Computed values

surface-hydroxylated m-HfO₂(001) (7.6 OH_br/nm²), surface Hf atom (bonded to 6 O, and to N of the adsorbate; 1.0 Å below the adsorbate-free surface's top heavy atom; one of 2 alike) beside the adsorbed product of the step O-H* + ZrCp(NMe2)3 → O-Zr(C5H5)(NMe2)2* + HNMe2, coverage = 0.95/nm2 by r2SCAN+rVV10 (remark: the product may have lower forms) => shortest bond length Hf-O 2.00 Å, longest bond length Hf-O 2.48 Å, bond length Hf-N (to the adsorbate) 2.47 Å